Computed values

[DD-PBE0 on HSE06 geometries] wurtzite aluminum nitride, vacancy on the Al sublattice complexed with Y substituting for Al, charge 0, spin 3/2, about Cs symmetry, nucleus: Al with 4 N at 1.87 to 1.89 Å, 1.89 Å from the atom with the most spin, mean of 2 alike (remark: the isotropic part lacks core polarization): isotropic ²⁷Al hyperfine coupling a = -8.23 MHz, axial ²⁷Al hyperfine coupling b (A∥ = a + 2b) = 0.41 MHz
[r²SCAN on HSE06 geometries] corundum (alumina), Mo substituting for Al, charge +1, spin 1, about C1 symmetry, nucleus: Al with 6 O at 1.82 to 2.01 Å, 2.87 Å from the atom with the most spin (remark: the isotropic part lacks core polarization): isotropic ²⁷Al hyperfine coupling a = 6.46 MHz, axial ²⁷Al hyperfine coupling b (A∥ = a + 2b) = 0.78 MHz